DFT results

Compound & Case & Theory & Remark & Transition level above valence band of Si0.25Ge0.75 (+1/0) [eV] \\
\hline
interstitial H near the interface of SiO2 on relaxed Si0.25Ge0.75(001) & site in a-SiO2 at 5.7 Å from interface no. 2, bound to 1 O in the +1 state and to 1 Si in the -1 state & HISS & one site in one model; a metastable level in HSE06; the same calculation in HSE06 missed its lab check & 0.93 \\